Simulation summary

W on Hf's site in HfO2 [Pca21] (charge 0, spin 1, about C1 symmetry, nucleus: Hf with 7 O at 2.04 to 2.24 Å, 3.43 Å from the atom with the most spin) was studied in PBEsol on HSE06 geometries (remark: hardly checked against measurements for such a metal; the electron may be partly the host's own; the isotropic part lacks core polarization), where its Hf-177 isotropic HFCC equals 13.1 MHz and its ¹⁷⁷Hf anisotropic hyperfine parameter b (A∥ = a + 2b) equals 0.27 MHz.